Simulation summary

Compound & Symmetry & System & Functional & Remark & Result \\
\hline
Ba$_2$CaCdSr & No. 123 & - & PET-OMat-S (machine-learned potential) & - & lowest Γ-point phonon frequency excluding acoustic modes (imaginary reported as negative) 19.22 1/cm \\
S$_2$SeTeTi$_2$ & No. 156 & - & optB88-vdW & - & formation energy from the elements -1.30 eV/atom \\
AlBNP & Pmm2 & -3% biaxial strain in the (010) plane & r2SCAN meta-GGA & - & a 2.713 Å; lattice parameter b 3.447 Å; lattice constant c 4.628 Å; density 3.175 g/cm3; average nearest-neighbor distance ⟨d$_{NN}$⟩ 1.780 Å; shortest Al–neighbor distance in the first coordination shell 1.908 Å \\
HLaO & No. 216 & - & SevenNet-0 (machine-learned potential) & - & formation energy from the elements -2.25 eV/atom \\
B$_4$Nb$_3$W & No. 8 & - & HSE06 hybrid DFT & - & θ$_D$^el 725.1 K \\
Ge$_3$Se$_3$SnTe & No. 6 & -2.4% biaxial (001) strain at constant perpendicular cell length & rVV10 & - & lowest Γ-point phonon frequency excluding acoustic modes (imaginary reported as negative) 29.48 1/cm \\
HgMgS$_4$Zn$_2$ & No. 115 & - & HISS & - & θ$_D$^el 290.1 K \\
AsBaPt$_2$ & No. 122 & uniaxially strained by -1% along [110] & DFT-LDA & - & total energy per atom referenced to zero strain 0.331 meV/atom; uniaxial stress (+ tensile, − compressive) -0.394 GPa \\
Mn$_2$S$_6$Zr & No. 164 & - & rVV10 & - & net magnetization 0.66 Bohr magnetons per atom \\
IrPdTi$_6$ & No. 139 & - & rVV10 & - & formation energy from the elements -0.41 eV/atom \\
CoFePbTa & No. 216 & - & PET-OMat-S (machine-learned potential) & without LO-TO splitting & highest optical phonon frequency at Γ 191 1/cm \\
LaNiSn & P63/mmc & - & DFT (PBEsol) & - & volume 22.9 Å^3/atom \\
Al$_2$Fe$_3$Si & No. 164 & - & LDA (VWN) & - & calculated E$_g$ 0.00 eV \\
C$_3$Si$_3$Sn$_2$ & No. 6 & +1% biaxial (100) strain at constant perpendicular cell length & r2SCAN meta-GGA & - & N(E) within ~0.2 eV of E$_F$ 0.175 states/eV per atom; total energy per atom referenced to zero strain 2.156 meV/atom; mean in-plane normal stress in the tension-positive convention 2.229 GPa \\
CNbRuTa & No. 187 & - & HSEsol & - & N(E) within ~0.2 eV of E$_F$ 0.472 states/eV per atom \\
AlBiNb$_6$ & No. 200 & - & PBEsol+DMFT & - & largest long-lived d-shell local moment in the paramagnetic state 0.163 μB; largest instantaneous d-electron local moment 1.741 μB; mass enhancement factor 1.125 \\
BGa$_2$InSb$_4$ & No. 6 & (001) plane strained biaxially by +1% & DFT (PBEsol) & doubtful: the average over energy may be far from the value at the Fermi level itself, and can even change the other way & N(E) within ~0.2 eV of E$_F$ 0.069 states/eV per atom \\
IrNi & P4/mmm & on the lattice of IrRh & r2SCAN meta-GGA & - & calculated E$_g$ 0.00 eV \\
InO$_8$V$_2$Y & No. 82 & - & DFT (PBEsol) & - & bulk modulus B$_0$ 157 GPa \\
BiFO$_3$S & No. 11 & - & HSE06 hybrid DFT & - & volume 17.7 Å^3/atom \\
Sn2O3 & C2/m & +2% biaxial strain in the (001) plane & GW (G₀W₀@PBEsol) & - & calculated E$_g$ 2.33 eV \\
BiBr3 & C2/m & +0.5% biaxial strain in the (001) plane & r2SCAN+rVV10 & - & calculated direct band gap 3.023 eV \\
GaNaSTe & No. 9 & - & DFT (PBEsol) & - & harmonic mean of the directional hole effective masses 0.513 m_e; Hill shear modulus 10.48 GPa; E$_{VRH}$ 27.91 GPa; Poisson's ratio ν$_H$ in the Hill approximation 0.332; longitudinal acoustic velocity (polycrystalline average) 3.290 km/s \\
Mg$_3$N$_3$Ta & No. 63 & +2% biaxial (100) strain at constant perpendicular cell length & r2SCAN meta-GGA & - & lowest Γ-point phonon frequency excluding acoustic modes (imaginary reported as negative) 64.49 1/cm \\